Calculated properties

formula; symmetry; method; remark; energy of formation [eV per atom]
LiBiO2; R-3m; MACE-MPA-0 (machine-learned potential); -; -1.47
KVSe2; R3m; vdW-DF2; doubtful: it includes the strain energy of another functional's geometry; -1.01